At the ωB97M-V/SMD//B3LYP-D4 with no outer waters level, [Ag(CH2N5)(H2O)](aq) (linear, singlet, ligand bound by 1 ring N; ligand, in any protonation state: 5-aminotetrazolate) shows an Ag charge in Knizia's intrinsic atomic orbital scheme of 0.70 e, an intrinsic atomic orbital charge on the 5-aminotetrazolate ligand of -0.80 e, an aqua ligand charge (IAO) of 0.10 e and a most positive H atomic charge (IAO) of 0.440 e. At the harmonic transition-state theory on r2SCAN+rVV10//rev-vdW-DF2 level, MoO(CH3)Cl2(a) → MoOCl2(a) + CH3(a) on the molybdenum (110) surface (remark: the same calculation in rev-vdW-DF2 missed its lab check on barriers; the barrier may be far too high, as the path may not begin at the reactant's lowest pose; further bonds break past the saddle) shows a base-10 logarithm of the per-site reverse rate constant in s⁻¹ at 300 °C and unit coverages of 5.9. At the r²SCAN level, an O atom (bonded to 4 Zn at 1.88 to 2.00 Å) in a-InGaZnO (In:Ga:Zn = 1:3:6) (defect-free quenched configuration #4) (remark: such values missed their lab check; a learned potential made the glass) shows a nuclear quadrupole coupling constant C_Q of ¹⁷O of -2.26 MHz and a quadrupolar asymmetry parameter η_Q of 0.15. According to B2GP-PLYP-D3(BJ)//ωB97X-D3(BJ), the ionizing collision of an electron with a free PH(CF3) molecule producing P(CF3) + H⁺ + 2e (remark: not checked against measurements) has a 0 K thermochemical threshold energy of 16.78 eV. According to HSE, migration of the O_{N}–V_{N} pair in wurtzite gallium nitride (path: the lowest for long-range travel within one plane, charge +2) (remark: the pair may not be bound; a rival form or path lies close; not checked against measurements) has a lowest eigenvalue of the saddle-point elastic dipole tensor relative to the orientation-averaged ground state (positive for lattice expansion) of -0.5 eV, a second-largest eigenvalue of the migration dipole tensor P_sad − ⟨P_gs⟩, ground state averaged over its orientations, positive sign for dilation of 7.5 eV and a highest principal value of the activation elastic dipole tensor (saddle point minus orientation-averaged ground state, positive for expansion) of 18.3 eV. According to RPBE//rev-vdW-DF2, the elementary step WOCl3* + * → WOCl2* + Cl* on W(110) (remark: this method puts whole depositions too far uphill) has a ΔE of reaction with adsorbates at infinite separation of -0.32 eV. At the r²SCAN level, rhombohedral Al2O3 (alumina) [R-3c, #167] (corundum structure, under hydrostatic tension) (remark: past the first instability in r2SCAN) shows a hydrostatic tensile stress at a mean linear strain of 10% of 41.5 GPa, a hydrostatic tensile stress at a mean linear strain of 11% of 42.5 GPa, a hydrostatic tensile stress at a mean linear strain of 12% of 42.9 GPa, a hydrostatic tensile stress at a mean linear strain of 13% of 42.5 GPa and a hydrostatic tensile stress at a mean linear strain of 14% of 40.6 GPa. At the rev-vdW-DF2 level, the reaction SiH3Cl* → SiH3* + Cl* on Si-terminated tetragonal MoSi2(112) (remark: this method missed its lab check) shows an activation barrier relative to the adsorbed reactant of 0.34 eV and an E_a,app (from the gas-phase reactant) of 0.00 eV.